Calculated properties

With r2SCAN, we obtain for YCo2P2 in P4/nmm a magnetic moment per atom of 0.13 μ_B/atom.
With r2SCAN, we obtain for InMg4Zn3 in P4/mmm a bare plasma frequency ω_pl of 8.51 eV, an rms Fermi velocity ⟨v_F²⟩^(1/2) of 12.8 ×10⁵ m/s, an interconnect figure of merit ρλ of 9.10 ×10⁻¹⁶ Ω m², a lowest free-carrier plasma energy of 8.45 eV, a plasma frequency along the direction where it is highest of 8.63 eV and a product of resistivity and electron mean free path along the most favourable axis of 9.02 ×10⁻¹⁶ Ω m².
With r2SCAN+rVV10, we obtain for Cl10RuY6 in P-1 an effective mass of electrons of 7.00 m_0.
With r2SCAN, we obtain for MgPd9Al2 in P4/mmm an average imaginary part of the interband relative permittivity (800–2500 nm) of 33.